{"formula": "an O vacancy with Mg in place of Hf beside it near the interface of amorphous HfO2 on amorphous InGaZnO4", "case": "0.0 Å into the amorphous HfO2 from interface 1", "xc": "DFT-HSE06", "remark": "one site in one model; includes a wider rearrangement of the stack; a lower structure may be missing; a hybrid's energy for a metal is a doubtful reference; not checked against measurements", "passivation reaction energy (negative if exothermic) exchanging atoms with hcp Mg and hcp Hf (Fermi level at mid-gap of amorphous InGaZnO4) [eV]": 6.11}
{"formula": "amorphous gallium zinc oxide with an atomic Ga:Zn ratio of 1:1", "case": "O atom (bonded to 1 Ga and 2 Zn; 3.03 Å from the defect) at an O vacancy (charge +2; the missing O was bonded to 2 Ga and 2 Zn; nearest metals Ga at 2.5 Å, Zn at 2.6 Å, Zn at 3.0 Å, Ga at 3.1 Å and Zn at 3.1 Å)", "xc": "DFT-r2SCAN", "remark": "such values missed their lab check; a learned potential made the glass", "nuclear quadrupole coupling constant C_Q of ¹⁷O [MHz]": 5.28, "quadrupolar asymmetry": 0.23}
{"formula": "the reaction Hf(NH)I* → HfNI* + H* on Hf/N-terminated HfN(100)", "xc": "optB88-vdW//rev-vdW-DF2", "remark": "this method puts whole depositions too far uphill; the program warned about an electronic state", "reaction energy with each species adsorbed separately [eV]": 0.32}
{"formula": "Ag2Y", "sg": "I4/mmm", "xc": "RPBE", "unit-cell parameter a [Å]": 3.798, "c-axis length [Å]": 9.385, "expt.": "a = 3.701, c = 9.201 Å (MoSi2 type)"}
{"formula": "(0001) face of beta-Si3N4 carrying 6.0 NH2 sites and 6.0 NH sites per nm²", "case": "band of the C-H stretch of CH3 bonded to N (the highest in wavenumber of 3 such; 3 modes per cell) at the reacting site after the step N-H* + Hf(NMe2)4 → N-Hf(NMe2)3* + HNMe2, 1.5 nm² cell", "xc": "DFT-PBEsol", "remark": "not checked against measurements; the product may have lower forms", "per-cell infrared absorption intensity for light polarized normal to the surface [km/mol]": 7.3}
{"formula": "the reaction CH4* → CH3* + H* on Rh(211)", "xc": "rev-vdW-DF2", "remark": "not checked against measurements", "reaction energy with each species adsorbed separately [eV]": -0.29}
{"formula": "Si", "sg": "Fd-3m", "case": "Ge substituting for Si at the (111) coherent twin boundary, charge 0", "xc": "r2SCAN (VASP)", "remark": "not checked against measurements", "E_seg at the site nearest the fault plane, negative for binding [eV]": -0.015}
{"formula": "asymmetric coincidence-site-lattice GB in bcc Mo, Σ = 75, 52.2°, (3 -4 0)/(2 -11 10), with O interstitial", "case": "site ranked 1 of 142 from the most stable by a learned potential, 0.67 solute atoms per nm²", "xc": "LAK + Landauer transport", "remark": "the same calculation in r2SCAN missed its lab check on pure metals' clean boundaries", "solute contribution to the specific grain boundary resistance [fΩ m²]": 0.010, "specific resistance (resistance × area) [fΩ m²]": 1.01, "average electron reflection coefficient, incident from the (3 -4 0) grain [%]": 53.8, "average electron reflection coefficient, incident from the (2 -11 10) grain [%]": 53.1, "ballistic Landauer conductance per unit area [×10¹⁵ S/m²]": 0.5293}
{"formula": "amorphous InGaZnO4 with 6.9 OH per nm²", "case": "Ga atom (in CH4GaO; bonded to C and O, and to 2 O of the surface) of the adsorbed product of the step O-GaMe2* + H2O → O-GaMe(OH)* + CH4 (earlier: GaMe3 binds at O-H and loses Me as CH4), coverage 0.86 per nm²", "xc": "PBEsol ΔSCF on r2SCAN+rVV10 geometries", "remark": "not checked against measurements; one small patch, and a learned potential made the glass; the surface is metastable, as it has a lower form; the product may have lower forms", "Ga 2p3/2 core-level shift with respect to Ga bound to 3 C in gaseous Ga(CH3)3 [eV]": -0.80}
{"formula": "2H-MoSe2", "case": "Mg_Mo defect", "xc": "r2SCAN+rVV10", "nearest-neighbour Mg–Se distance, charge state 0 [Å]": 2.61, "displacement of Mg from the lattice site in charge state 0 [Å]": 0.01}
{"formula": "gas-phase reaction TaPhF4 → TaF4 + Ph", "xc": "ωB97M(2)//PBE0-D3(BJ)", "remark": "not checked against measurements", "bond dissociation enthalpy (BDE) at 298 K [kJ/mol]": 345.2}
{"formula": "TaN", "sg": "P-6m2", "case": "Ti diffusing by the vacancy mechanism, on Ta's site, paired with a vacancy of Ta", "xc": "HSE06 on r2SCAN geometries", "remark": "not checked against measurements; a lower path may be missing; a hybrid on so coarse a k-mesh is unreliable in a metal; activation energies built on it missed their lab check", "migration energy in the (001) plane [eV]": 3.81}
{"formula": "the gas-phase dissociative ionization e⁻ + MgCl(SMe) → MgCl⁺ + SMe + 2 e⁻", "xc": "CCSD(T)//ωB97X-D3(BJ)", "remark": "not checked against measurements", "thermodynamic threshold energy at 0 K [eV]": 10.90}
{"formula": "gas-phase reaction Al(iPr-amd)3 → Al(iPr-amd)2 + iPr-amd", "case": "iPr-amd: N,N'-diisopropylacetamidinato", "xc": "a collision-limit estimate on ωB97M-V//PBE0-D3(BJ)", "remark": "not checked against measurements", "maximum possible log10 k∞ at 200 °C, k∞ in s⁻¹": -32.1, "maximum possible log10 k∞ at 300 °C, k∞ in s⁻¹": -22.5, "maximum possible log10 k∞ at 400 °C, k∞ in s⁻¹": -15.8}
{"formula": "a free-standing (110) film of 3 cation layers cut from cubic (Fm-3m) HfO2", "case": "bare, held to its symmetry", "xc": "r2SCAN+rVV10", "remark": "this method missed its lab check; keeps its phase only while its symmetry is held", "surface relaxation of the metal-layer spacing d_1,2 compared with the bulk crystal (first layer outermost, mean of both surfaces) [%]": -9.2}
{"formula": "TiN(111), with a full layer of O in the places of the next N, and H on one O in three", "case": "N atom (in F2N; bonded to 2 F, and to Ti of the surface) of reacted NF3 (split into F2N (on Ti) and F (on Ti)), coverage 1.08 per nm²", "xc": "PBEsol ΔSCF on r2SCAN+rVV10 geometries", "remark": "its lab check passed, but had no case like this; an idealized termination; other products may be lower", "N 1s BE (vs. E_F, one-point calibration to experiment) [eV]": 400.73, "E_B(N 1s) − E_B(substrate N 1s) [eV]": 3.30}
{"formula": "gas-phase reaction Co(acac)3 + NH3 → Co(NH2)(acac)2 + Hacac", "case": "acac: acetylacetonato", "xc": "r2SCAN-D4//PBE0-D3(BJ)", "remark": "not checked against measurements; a ground state's spin is unsure", "ΔH_298K for the reaction [kJ/mol]": 144.8}
{"formula": "stepped Si(001)-2x1:H surface, SB steps, no rebonding at the edge", "case": "reaction H* + H* → H2(g) (recombinative desorption) at two neighbouring atoms of a step's edge (Ge-H and Ge-H), 4.73 nm² cell", "xc": "RPBE//r2SCAN+rVV10", "remark": "not checked against measurements; a state with two lone dangling bonds may have a lower, spin-polarized form; includes a rearrangement after desorption; its electronic state is in doubt", "E_des of the gaseous product [eV]": -0.13}
{"formula": "bcc W(110) with one adsorbed F atom per cell", "case": "114 Å² surface cell", "xc": "PBEsol + spin-orbit coupling + Boltzmann transport", "remark": "the same calculation in r2SCAN missed its lab check", "fraction of drift momentum lost in surface scattering, 1 - p (0 if specular)": 0.275, "excess resistivity × film thickness per surface, thick-film limit, mean over current directions [μΩ cm nm]": 4.33, "thickness-normalized surface resistivity contribution, Δρ·t per surface, thick film, [001] current direction [μΩ cm nm]": 4.72, "thickness-normalized surface resistivity contribution, Δρ·t per surface, thick film, [1-10] current direction [μΩ cm nm]": 3.94, "diffuse scattering cross section per defect [Å²]": 23.6, "increase in ρt over the clean surface, normalized to 1 defect per nm² [μΩ cm nm]": 3.72}
{"formula": "bixbyite In2O3", "case": "O_i-Mo_In pair, charge +3, C1 symmetry, atom: the defect's O, with 1 O, 1 Mo and 1 In as neighbours", "xc": "DFT-r2SCAN", "remark": "the defect has a further local mode, which wasn't calculated", "maximum eigenvalue of the atom's 3×3 on-site Hessian block (all other atoms frozen) [eV/Å²]": 29.7, "middle eigenvalue of the on-site force-constant matrix with all other atoms held fixed [eV/Å²]": 14.9, "self-force constant along the softest principal axis with the rest of the lattice frozen [eV/Å²]": 5.47}
{"formula": "one adsorbed Cu atom on an Ru(10-10) substrate", "xc": "transition-state theory on RPBE with PBEsol's prefactor", "remark": "the same calculation in r2SCAN+rVV10 missed its lab check on barriers; the program warned about an electronic state; the slab's magnetism may be an artefact", "hop frequency per pathway in the second easiest direction at 25 °C [s⁻¹]": 31, "hop frequency per pathway in the second easiest direction at 100 °C [s⁻¹]": 5000, "hop frequency per pathway in the second easiest direction at 250 °C [s⁻¹]": 1.6e+06, "hop frequency per pathway in the second easiest direction at 400 °C [s⁻¹]": 4.1e+07}
{"formula": "amorphous In-Ga-Zn oxide (In:Ga:Zn = 10:1:1)", "case": "In atom (bonded to 5 O; 3.29 Å from the defect) at an O vacancy holding two H (charge +2; as one H on metal and a hydroxyl; the missing O was bonded to 3 In and 1 Zn; nearest metals In at 1.9 Å, In at 2.3 Å, Zn at 2.6 Å, In at 2.8 Å and In at 3.4 Å)", "xc": "HSE06 on r2SCAN geometries", "remark": "such values missed their lab check, which had only other elements; a learned potential made the glass", "quadrupole coupling constant C_Q of ¹¹⁵In [MHz]": 354}
{"formula": "amorphous 3:1:1 indium-gallium-zinc oxide", "case": "In atom (neighbours O at 2.07, 2.10, 2.10, 2.14 and 2.43 Å; nearest metal Ga at 3.38 Å; 2.8 Å from the defect) at interstitial H (charge +1; as a hydroxyl; nearest metals In at 2.5 Å, In at 2.8 Å, In at 2.9 Å, In at 3.1 Å and In at 3.1 Å)", "xc": "LAK ΔSCF on r2SCAN geometries", "remark": "not checked against measurements; a learned potential made the glass; without the cell's charged background, about 0.2 eV higher per unit of positive charge", "XPS chemical shift ΔE_b of the In 3d level relative to its mean in the defect-free film [eV]": 0.55}
{"formula": "wurtzite ZnO doped with 25% Be on the cation sites", "case": "(0001) film at +3% biaxial strain, one quasi-random Zn36Be12O48 cell, single domain", "xc": "r2SCAN+rVV10", "clamped-ion piezoelectric coefficient e33 [C m⁻²]": -0.53, "ion-relaxation contribution to e33 [C m⁻²]": 2.30, "frozen-ion elastic constant C33 [GPa]": 310}
{"formula": "electron-induced dipolar dissociation of gaseous AsO2H into O⁻ and rearranged As(O)H⁺", "xc": "CCSD(T)//ωB97X-D3(BJ)", "remark": "not checked against measurements", "thermodynamic threshold energy at 0 K [eV]": 10.55}
{"formula": "aqueous [Ga(CH5N)(H2O)5]³⁺", "case": "octahedral, singlet, ligand bound by 1 amine N; ligand, in any protonation state: methylamine", "xc": "ωB97M-V/SMD//B3LYP-D4 with 12 explicit outer waters", "combined IAO charge of all outer-sphere H2O molecules [e]": 0.91}
{"formula": "aqueous cleavage of the Si-H bond of Si(SiH3)3-H (a cluster model of silicon) by OH⁻ with N(CH3)4⁺", "case": "3 further explicit waters, etchant at 1 mol/L, its parts already together, associative path", "xc": "PBE0-D3(BJ)/SMD//B3LYP-D4", "remark": "this method missed its lab check", "free energy of the pre-reaction complex with respect to the isolated reactants at 25 °C [kJ/mol]": 25.1, "first transition-state free energy referenced to the reactants at infinite separation (silicon–oxygen bond formation, 25 °C) [kJ/mol]": 52.4, "Gibbs free energy at 25 °C of adduct intermediate Int1 referenced to the infinitely separated reactants [kJ/mol]": 31.8, "Gibbs free energy of the second intermediate (bond cleaved, new group on the central atom) relative to the separated reactants at 25 °C [kJ/mol]": 72.1, "free energy of the third transition state (2 hydrogen transfers) relative to the isolated reactants at 25 °C [kJ/mol]": 71.9, "G(product complex) − G(separated reactants) at 25 °C [kJ/mol]": -49.7}
{"formula": "Sc/F co-doped o-ZrO2 (nonpolar Pbcn, Sc on 6.25% of cation sites, F on 3.12% of anion sites)", "case": "stress-free, one quasi-random Zr30Sc2O62F2 cell", "xc": "r2SCAN+rVV10", "remark": "not checked against measurements", "energy relative to the polar o-phase (Pca2_1) [meV per formula unit]": 113.4}
{"formula": "Pt(CH3)* dissociation to Pt(CH2)* + H* on Si-terminated PtSi(011) (cell axes ordered b < a < c)", "xc": "r2SCAN+rVV10//rev-vdW-DF2", "remark": "the same calculation in rev-vdW-DF2 missed its lab check; the barrier may be too low, as DFT didn't follow the whole path", "barrier height from the adsorbed reactant to the transition state [eV]": 0.78}
{"formula": "reaction of [Au(H2O)2]⁺ with C3H4N2 in water to give [Au(C3H4N2)(H2O)]⁺ and H2O", "case": "ligand, in any protonation state: imidazole", "xc": "DLPNO-CCSD(T)/CBS//B3LYP-D4 plus ωB97M-V/SMD solvation with no outer waters", "remark": "the same calculation in ωB97M-V/SMD missed its lab check; the method's mean absolute error on like measurements is 9.5 log units", "binding constant expressed as log10 K at 25 °C": 14.9}
{"formula": "amorphous SiO2 with 4.1 OH per nm²", "case": "reaction O-H* + Ti(NMe2)4 → O-Ti(NMe2)3* + HNMe2 (Ti(NMe2)4 = tetrakis(dimethylamido)titanium) at a full inhibitor layer of bis(dimethylamino)dimethylsilane (bound by SiMe2(NMe2)2 + H* → SiC4H12N* + C2H7N; 2.1 per nm²), less one molecule per cell,, 1.45 nm² cell, gas at 10 Pa", "xc": "transition-state theory on r2SCAN+rVV10", "remark": "not checked against measurements; one patch of a glass that a learned potential made; the reference layer relaxed to a lower form; the slab has a lower form; with estimated vibrations", "Arrhenius activation energy for reaction from the adsorbed state (250 °C) [eV]": 0.03, "log10 of the attempt frequency for reaction from the adsorbed state in s⁻¹ at 250 °C": 11.8, "log10 of the first-order rate constant for reaction of the adsorbed species, in s⁻¹, at 250 °C": 11.5, "log10(k_−1/s⁻¹) for the reverse step at 250 °C": 7.5, "log10 of the reaction probability per impingement at T = 250 °C": -1.2}
{"formula": "C", "sg": "Fd-3m", "case": "As migration by the vacancy mechanism, path: the lowest for long-range travel, on C's site, paired with a vacancy of C, charge -1", "xc": "DFT-PBEsol", "remark": "depends on the cell's size", "migration energy [eV]": 8.08}